Computed values

Formula & Space group & Case & Functional & Result \\
\hline
Mg2VO4 & Fd-3m & Nb substituting for V, 1 in 4 & r2SCAN & electronic DOS in a window of about ±0.4 eV centered on the Fermi energy 0.203 states/eV per atom; spin polarization ratio near the Fermi energy 99.99 %; total spin magnetic moment of the cell 4 μB; maximum local spin moment 1.302 μB \\
tetragonal Au2 Si2 Sm1 (100) & No. 139 & thickness t = 6.4 Å & PET-OMat-S (machine-learned potential) & specific surface energy 1.08 J m⁻² \\
rhombohedral As2 Pt1 Rb4 (11-20) & No. 166 & thickness t = 14.5 Å & MS-B86bl & electronic DOS in a window of about ±0.2 eV centered on the Fermi energy 1.009 states/eV per atom \\
orthorhombic Co2 Hf3 Si3 & No. 63 & - & SevenNet-0 (machine-learned potential) & cell volume per atom 15.2 Å³ per atom \\